| Compound | Space group | Method | Remark | Result |
|---|---|---|---|---|
| Ge2ON2 | Cmc21 | r2SCAN | signs depend on the cell's orientation | second-harmonic coefficient (d33) -5.62 pm/V; second-harmonic coefficient (d31) 2.56 pm/V; second-harmonic coefficient (d32) 1.78 pm/V |
| Pb3ZrTi2O9 | Cm, no. 8 | r2SCAN | signs depend on the cell's orientation | second-harmonic coefficient (d33) -12.6 pm/V; second-harmonic coefficient (d12) -11.8 pm/V; second-harmonic coefficient (d11) -11.1 pm/V; second-harmonic coefficient (d31) 8.86 pm/V; second-harmonic coefficient (d32) -8.23 pm/V; second-harmonic coefficient (d13) -1.88 pm/V |
| LaMgCuP2 | P3m1, no. 156 | r2SCAN | signs depend on the cell's orientation | second-harmonic coefficient (d31) -21.9 pm/V; second-harmonic coefficient (d33) -11.6 pm/V; second-harmonic coefficient (d22) -2.87 pm/V |
| BiMg2AlO6 | R3, no. 146 | r2SCAN | signs depend on the cell's orientation | second-harmonic coefficient (d33) 8.10 pm/V; second-harmonic coefficient (d22) -6.45 pm/V; second-harmonic coefficient (d11) 5.49 pm/V; second-harmonic coefficient (d31) -0.50 pm/V |
| AsS2 | C2, no. 5 | r2SCAN | signs depend on the cell's orientation | second-harmonic coefficient (d22) -77.1 pm/V; second-harmonic coefficient (d16) 19.5 pm/V; second-harmonic coefficient (d14) -4.41 pm/V; second-harmonic coefficient (d23) -3.08 pm/V |
| Ag3WO3F3 | R3 | r2SCAN | signs depend on the cell's orientation | second-harmonic coefficient (d33) -4.41 pm/V; second-harmonic coefficient (d31) 4.28 pm/V; second-harmonic coefficient (d22) -3.36 pm/V; second-harmonic coefficient (d11) 2.82 pm/V |
| La4O4S3 | Amm2, no. 38 | r2SCAN | signs depend on the cell's orientation | second-harmonic coefficient (d31) -7.34 pm/V; second-harmonic coefficient (d33) -2.47 pm/V; second-harmonic coefficient (d32) 0.37 pm/V |
| Li2GeF6 | P321 | r2SCAN | signs depend on the cell's orientation | second-harmonic coefficient (d11) -0.01 pm/V |
| TiP2S6 | R3 | r2SCAN | signs depend on the cell's orientation | second-harmonic coefficient (d22) 37.0 pm/V; second-harmonic coefficient (d31) -1.37 pm/V; second-harmonic coefficient (d33) 1.22 pm/V; second-harmonic coefficient (d11) 0.45 pm/V |
| Ca3Lu4O9 | R3, no. 146 | r2SCAN | signs depend on the cell's orientation | second-harmonic coefficient (d11) -1.96 pm/V; second-harmonic coefficient (d22) -0.22 pm/V; second-harmonic coefficient (d33) 0.14 pm/V; second-harmonic coefficient (d31) 0.03 pm/V |
| wurtzite-derived Zn3MoN4 | - | r2SCAN | signs depend on the cell's orientation | second-harmonic coefficient (d33) -25.4 pm/V; second-harmonic coefficient (d31) 16.9 pm/V; second-harmonic coefficient (d32) 16.4 pm/V |
| Ag2MgTiSe4 | I-4, no. 82 | r2SCAN | signs depend on the cell's orientation | second-harmonic coefficient (d14) 68.0 pm/V; second-harmonic coefficient (d31) -23.9 pm/V |
| Ba2Sr2BiSbO | I4mm, no. 107 | r2SCAN | signs depend on the cell's orientation | second-harmonic coefficient (d33) 10.0 pm/V; second-harmonic coefficient (d31) 0.46 pm/V |
| orthorhombic gallium sesquiselenide | Imm2, no. 44 | r2SCAN | signs depend on the cell's orientation | second-harmonic coefficient (d31) -46.5 pm/V; second-harmonic coefficient (d32) 36.8 pm/V; second-harmonic coefficient (d33) -21.6 pm/V |
| C5H11KO8S | P21, no. 4 | r2SCAN | signs depend on the cell's orientation | second-harmonic coefficient (d16) -0.38 pm/V; second-harmonic coefficient (d22) 0.15 pm/V; second-harmonic coefficient (d14) 0.08 pm/V; second-harmonic coefficient (d23) 0.03 pm/V |
| InSbS | Cm, no. 8 | r2SCAN | signs depend on the cell's orientation | second-harmonic coefficient (d33) 58.8 pm/V; second-harmonic coefficient (d11) 46.1 pm/V; second-harmonic coefficient (d31) 20.8 pm/V; second-harmonic coefficient (d13) -15.2 pm/V; second-harmonic coefficient (d32) -10.2 pm/V; second-harmonic coefficient (d12) -10.0 pm/V |
| ordered CdTe0.75Se0.25 | Pmm2, no. 25 | r2SCAN | signs depend on the cell's orientation | second-harmonic coefficient (d32) -61.3 pm/V; second-harmonic coefficient (d31) 59.2 pm/V; second-harmonic coefficient (d33) 0.17 pm/V |
| Ca7NbSi4O17F | Pc | r2SCAN | signs depend on the cell's orientation | second-harmonic coefficient (d11) 0.16 pm/V; second-harmonic coefficient (d13) 0.15 pm/V; second-harmonic coefficient (d32) -0.15 pm/V; second-harmonic coefficient (d33) -0.12 pm/V; second-harmonic coefficient (d12) 0.11 pm/V; second-harmonic coefficient (d31) 0.07 pm/V |
| cristobalite-type boron arsenate | I-4, no. 82 | r2SCAN | signs depend on the cell's orientation | second-harmonic coefficient (d14) 2.44 pm/V; second-harmonic coefficient (d31) 1.64 pm/V |
| fresnoite (Ba2TiSi2O8) | - | r2SCAN | signs depend on the cell's orientation | second-harmonic coefficient (d31) -3.15 pm/V; second-harmonic coefficient (d33) 1.20 pm/V |
| K3Nb3O6(BO3)2 | P31m, no. 157 | r2SCAN | signs depend on the cell's orientation | second-harmonic coefficient (d33) 16.8 pm/V; second-harmonic coefficient (d31) 3.48 pm/V; second-harmonic coefficient (d11) 1.97 pm/V |
| Cu2WSe4 | P-42m | r2SCAN | signs depend on the cell's orientation | second-harmonic coefficient (d14) 14.6 pm/V |
| BaSrMgAs2 | Cmc21, no. 36 | r2SCAN | signs depend on the cell's orientation | second-harmonic coefficient (d33) -21.9 pm/V; second-harmonic coefficient (d32) 5.31 pm/V; second-harmonic coefficient (d31) 1.69 pm/V |
| ZnBeSi2N4 | I-4, no. 82 | r2SCAN | signs depend on the cell's orientation | second-harmonic coefficient (d14) 2.50 pm/V; second-harmonic coefficient (d31) 0.03 pm/V |